Computed values

Within DFT-r2SCAN, As3Ga2In2P (space group R3m) is found to have a formation energy of -0.38 eV per atom.

Within PET-MAD-S 1.6 (machine-learned potential), inverse perovskite barium lithium fluoride is found to have a formation energy of -3.84 eV per atom.

Mo3Ru4W (space group P-6m2) was studied in DFT-HSE06, where its formation energy equals 0.11 eV per atom.

Within SCAN+rVV10, AlAs4Ga5Sb2 (space group Pmm2) is found to have a formation energy of -0.29 eV per atom.

Al5Si (space group Cmmm) was studied in DFT-PBEsol, where its formation energy equals 0.05 eV per atom.

Within DFT-r2SCAN, Br5Fr2Li3 (space group C2/m) is found to have a formation energy of -1.92 eV per atom.

YAlO3 (yttrium monoaluminate) (space group P2_1/m) was studied in DFT-HSE06, where its formation energy equals -3.44 eV per atom. Experiment gives YAlO3 (perovskite, Pnma) a formation enthalpy of -1813.4 kJ/mol (298 K).

Within BLYP, CuP2Te2Tl3 (space group P-4m2) (remark: doubtful: it includes the strain energy of another functional's geometry) is found to have a formation energy of 0.05 eV per atom.

Within rSCAN, Ag2CuIn (space group Imm2) (remark: doubtful: it includes the strain energy of another functional's geometry) is found to have a formation energy of 0.02 eV per atom.

La2NaO6Ru (space group C2/m) was studied in DFT-r2SCAN (remark: not the ground state), where its formation energy equals -2.62 eV per atom.

Within r2SCAN+rVV10, GeIrLa (space group P4/nmm) is found to have a formation energy of -0.87 eV per atom.

Within r2SCAN+D3(BJ), Y3C2 (space group R-3m) is found to have a formation energy of -0.49 eV per atom.

Ga2P2Sr (space group R-3m) was studied in OFR2, where its formation energy equals -0.73 eV per atom.

ClIRb2 (space group Amm2) was studied in PBEsol+D3(BJ) (remark: doubtful: it includes the strain energy of another functional's geometry), where its formation energy equals -1.91 eV per atom.

Ag2GeMgTe4 (space group I-42m) was studied in TM, where its formation energy equals -0.16 eV per atom.

CuGaIr2 (space group Fm-3m) was studied in PET-OMat-S (machine-learned potential), where its formation energy equals -0.14 eV per atom.

Within DFT-HSE06, NaLaOsH6 (space group F-43m) is found to have a formation energy of -0.60 eV per atom.

LaNbO6PbZn (space group R3) was studied in DFT-HSE06, where its formation energy equals -2.40 eV per atom.

Cu7Sn (space group Fm-3m) was studied in rVV10, where its formation energy equals 0.06 eV per atom.

Within DFT-HSE06, Al3Ir2RhRu3Ti3 (space group Imm2) is found to have a formation energy of -1.26 eV per atom.

Within DFT (LDA), Rb4SSe (space group R-3m) (remark: doubtful: it includes the strain energy of another functional's geometry) is found to have a formation energy of -1.11 eV per atom.

AlInMgSe4 (space group I-4) was studied in WC (remark: doubtful: it includes the strain energy of another functional's geometry), where its formation energy equals -0.83 eV per atom.

N3Sc2Zr (space group I4/mmm) was studied in RPA@r2SCAN, where its formation energy equals -2.03 eV per atom.

Within PET-MAD-S 1.6 (machine-learned potential), MoNb2Ti (space group C2/m) is found to have a formation energy of -0.03 eV per atom.

AgScSn (space group Amm2) was studied in SOGGA, where its formation energy equals -0.52 eV per atom.

GaMgYZn2 (space group I-4m2) was studied in DFT (LDA), where its formation energy equals -0.38 eV per atom.

Within DFT-PBEsol, As4Be2SiSn (space group I-4) is found to have a formation energy of -0.17 eV per atom.

Cd3ZnS2Te2 (space group R3m) was studied in DFT-HSE06, where its formation energy equals -0.67 eV per atom.

MoN2Ta (space group P-6) was studied in DFT (LDA), where its formation energy equals -1.13 eV per atom.

Within rSCAN, HfGeO4 (space group Cmmm) is found to have a formation energy of -2.82 eV per atom.

Within DFT-HSE06, AsB3In2P4 (space group R3m) is found to have a formation energy of 0.07 eV per atom.

Within SevenNet-l3i5 (machine-learned potential), Mo4NbTa (space group Cmmm) is found to have a formation energy of -0.15 eV per atom.